Crystal & Symmetry & System & Method & Electronic permittivity, as AMSET was given it \\
\hline
In4SnTe7 & Pmn21, No. 31 & - & perturbation theory (r2SCAN) & 8.7 \\
Mg2GeSiN4 & Pmn21, No. 31 & - & perturbation theory (r2SCAN) & 4.4 \\
TiGe2O6 & C2/c & - & perturbation theory (r2SCAN+U) & 3.7 \\
Ca2Ni3O8 & C2/m & - & perturbation theory (r2SCAN+U) & 6.8 \\
Y4Al4O11 & P1, No. 1 & - & perturbation theory (r2SCAN) & 4.6 \\
AgZn2InTe4 & I-4, No. 82 & temperature: 900, bands: hse06, carriers: electrons, doping: 19 & perturbation theory (r2SCAN) & 8.8 \\
Mg5SeS4 & R-3m & temperature: 900, bands: hse06, carriers: electrons, doping: 19 & perturbation theory (r2SCAN) & 5.1 \\
Cu2CdGeTe2S2 & C2 & - & perturbation theory (r2SCAN) & 11.3 \\